Task: estimate the r2SCAN+rVV10//rev-vdW-DF2 result for the surface reaction COH(ads) → OH(ads) + C(ads) on Si-terminated PtSi(011) (lattice constants b < a < c) (remark: the same calculation in rev-vdW-DF2 missed its lab check; the surface itself rearranges).
Answer: activation energy from the adsorbed reactant 1.51 eV

Task: estimate the rev-vdW-DF2 with HSE06 band edges result for Mg on Ti's site in cubic SrTiO3 [Pm-3m] (with the pure elements as reservoirs) (remark: not checked against measurements).
Answer: ΔHf (EF = E_VBM + Eg/2) 3.73 eV and most stable charge state with the Fermi level at midgap -2 e

Q: What does HSE06+D3(BJ)//r2SCAN+rVV10 give for bare wurtzite ZnO(10-10) (remark: a thin slab's edges, which may be those of its other face)?
A: The valence band maximum relative to the vacuum level is -6.70 eV and the conduction band minimum relative to the vacuum level is -4.17 eV.

Task: estimate the harmonic transition-state theory on r2SCAN+rVV10//rev-vdW-DF2 result for SiCl₂* → SiCl* + Cl* on the Si/Ti-terminated C54-TiSi₂(131) surface (lattice parameters a < b < c) (remark: the same calculation in rev-vdW-DF2 missed its lab check on barriers).
Answer: log10(kf/s⁻¹) at 200 °C 12.1, log10(kf/s⁻¹) at 300 °C 12.2, log10(kf/s⁻¹) at 400 °C 12.2, log10 of the site-normalized backward rate constant in s⁻¹ at unit coverages, 300 °C 9.7 and base-10 logarithm of the reactive sticking coefficient at 300 °C 0.0

Task: estimate the r²SCAN result for substitutional N on the O site in amorphous In-Zn-O (In:Zn = 1:2) (O site, originally CN = 4 with r(Zn–O) = 1.95, 1.98 Å and r(In–O) = 2.17, 2.28 Å) (remark: a learned potential made the glass; not checked against measurements, and a related check on crystals missed; a single hole may be bound too weakly; one site in one model).
Answer: (+/0) level's depth below the conduction band minimum 0.63 eV and (+/0) level relative to the valence band maximum 0.30 eV

Task: estimate the rev-vdW-DF2 result for an ordered monolayer of the phosphonic acid C8H19O3P (R-PO(OH)2 → RPO3H* + H*, R = octyl, H* on a surface anion) on bare rutile TiO2(110) (2.61 molecules per nm², 1 per cell) (remark: sensitive to the slab's thickness).
Answer: number of gauche dihedrals in the tail chains 0 per cell, average number of bonds anchoring the adsorbate to the surface 2 per molecule and average O–Ti bond length (molecule–surface) 2.04 Å

Q: What does transition-state theory on rev-vdW-DF2//r2SCAN+rVV10 give for the reaction Mo(cht)(CO)3 → C10H7MoO3* + H* (by C-H scission, on the surface's metal atoms; Mo(cht)(CO)3 = tricarbonyl(cycloheptatriene)molybdenum) on bare TiN(100) (1.16 nm² cell, gas at 10 Pa) (remark: this method missed its lab check on sticking probabilities; assumes that the H is carried off; the adsorbed molecule has a nearly broken bond; with estimated vibrations)?
A: The log10(net TOF / s⁻¹) at 150 °C, without competing reactions is -7.1, the log10(net TOF / s⁻¹) at 250 °C, without competing reactions is -3.4, the log10(net TOF / s⁻¹) at 350 °C, without competing reactions is -1.5 and the log10(net TOF / s⁻¹) at 450 °C, without competing reactions is -1.6.

Q: What does ωB97M-V/SMD//B3LYP-D4 give for the first transition state in the aqueous oxidation of the Si-Ge bond of Si(GeH3)2F-GeH3 (a cluster model of SiGe) by H2O2 (3 further explicit waters, etchant at 1 mol/L, multistep oxidation; at this point: Si-O forms and H transfer)?
A: The Si(central)–Ge(leaving) Wiberg index is 0.93, the intrinsic atomic orbital partial charge on the central silicon atom is 0.69 e, the intrinsic atomic orbital (IAO) charge of the departing germanium is 0.20 e and the Wiberg bond index of the forming Si–O bond is 0.34.

Task: estimate the ωB97M-V/C-PCM//B3LYP-D4 result for OH⁻ attack on a Si(OH)₂F-OSi(OH)₃ cluster representing SiO₂ with Si–O bond rupture in aqueous medium (plus 3 explicit H2O, etchant conc. 1 M, proceeding associatively) (remark: this method missed its lab check).
Answer: Gibbs free energy of the reactant complex relative to the separated reactants at 25 °C -43.3 kJ/mol, Gibbs free energy of the first transition state (Si-O bond formation and H transfer) relative to the separated reactants at 25 °C -12.6 kJ/mol, ΔG(INT) vs. separated reactants (adduct, 25 °C) -49.9 kJ/mol, Gibbs free energy change ΔG on going from the separated reactants to the second TS (Si–O scission) at 25 °C -5.6 kJ/mol and relative free energy of the product complex (PC) at 25 °C, with the sum of the isolated reactants set to zero -26.8 kJ/mol

Task: estimate the RPBE//r2SCAN+rVV10 result for the reaction Sn* + 4 F* + 2 Ga(NMe2)3(g) → Sn vacancy + SnF2(NMe2)2(g) + 2 GaF(NMe2)2(g) at a top Sn atom (originally bonded to 6 F) on SnF₄(001) slab (A = 1.65 nm² per surface cell) (remark: r2SCAN+rVV10 missed its lab check on which materials etch).
Answer: overall reaction energy per removed atom 0.67 eV

Task: estimate the scalar-relativistic r2SCAN result for a pair of neutral Cl and Ag atoms in vacuum (most stable electronic state found, E = 0 for the dissociated atoms) (remark: not checked against measurements).
Answer: interaction energy ΔE_int at 2 Å -2.581 eV

Task: estimate the PBE0-D3(BJ) result for gaseous CuCl2.
Answer: magnitude of the dipole moment 0.00 D, energy of the highest occupied molecular orbital -8.86 eV, computed H-L gap 2.87 eV, zero-point energy (ZPE) 6.3 kJ/mol, standard absolute molar entropy, 298 K 282 J/(mol K) and calculated harmonic wavenumber of the strongest IR absorption band 513 cm⁻¹

Task: estimate the LDA result for Mg and Si co-doped wurtzite AlN (16.7% and 16.7% of cation sites, respectively) (fully relaxed Al₃₂Mg₈Si₈N₄₈ supercell, one special quasi-random structure) (remark: not checked against measurements).
Answer: a-axis length 3.100 Å and lattice parameter c 4.954 Å

Q: What does transition-state theory on r2SCAN+rVV10 give for the reaction AcOH → OAc* + H* (by O-H scission; AcOH = acetic acid) on a-Al₂O₃ (7.2 OH/nm²) (1.11 nm² periodic slab, gas held at 10 Pa) (remark: this method missed its lab check on sticking probabilities; includes a surface proton's move; one patch of a glass that a learned potential made; the slab has a lower form)?
A: The lg(A/s⁻¹) for the forward reaction of the adsorbed reactant, T = 250 °C is 13.6 and the log10(k/s⁻¹) from the adsorbed state at 250 °C is 11.0.

Q: What does HSE give for an O vacancy (charge +1; the missing O was bonded to 1 In and 2 Zn; nearest metals In at 2.0 Å, Zn at 2.1 Å, Zn at 2.2 Å, In at 3.3 Å and Ga at 3.5 Å) in amorphous In-Ga-Zn-O (In:Ga:Zn = 3:1:2) (remark: not checked against measurements; a learned potential made the glass)?
A: The energy measured from the midpoint of the two neighbouring charge states' energies (never thermodynamically stable if positive) is 1.32 eV.

Task: estimate the RPBE on r2SCAN geometries result for Ir substituting for Zr at the I2 intrinsic stacking fault on (0001) in Zr [P6₃/mmc, hexagonal] (remark: not checked against measurements; the reference site may not be converged; a lower structure may be missing).
Answer: E_seg at the site nearest the fault plane, negative for binding -0.247 eV and minimum segregation energy among sites near the fault, negative if attractive -0.309 eV